Simulation summary

4H-SiC, calcium at the silicon position, 4H polytype, charge +1, spin 3/2, on the quasi-cubic site of Si, about Cs symmetry, nucleus: Si with 4 C at 1.83 to 1.89 Å, 3.85 Å from the atom with the most spin, mean of 4 alike
functional: PBEsol on HSE06 geometries
remark: a state with opposed spins is lower; the ground state is unsure; the isotropic part lacks core polarization
isotropic part of the ²⁹Si hyperfine tensor: 5.18 MHz
anisotropic ²⁹Si hyperfine constant b (A∥ = a + 2b): -0.25 MHz